DFT results

1. interstitial hydrogen near the interface of a HfO2/SiO2 stack on Si0.75Ge0.25(001) strained to the Si lattice, 6.6 Å from interface 4 on the Si0.75Ge0.25 side, bottom Si0.75Ge0.25(001) surface in contact with SiO2, bound to 2 Si in the +1 charge state and 1 Si in the -1 state: TASK (remark: one site in one model; the same calculation in HSE06 missed its lab check) trap energy E_T − E_V for the +1/-1 transition, with respect to the Si0.75Ge0.25 valence band 0.38 eV
2. near-interface Si dangling bond backed by three O, SiO2 on Si0.75Ge0.25(110) strained to Si, z = 4.3 Å into amorphous SiO2, with z = 0 at interface 2: HSE06 (remark: one site in one model; one charge is only metastable; this method missed its lab check) trap energy E_T − E_V for the 0/-1 transition, with respect to the Si0.75Ge0.25 valence band 1.73 eV, (0/-1) charge transition level below the CBM of Si0.75Ge0.25 -0.84 eV, (0/-1) charge transition level above the VBM of amorphous SiO2 5.59 eV, trap depth below the conduction band of amorphous SiO2, 0/-1 transition 1.88 eV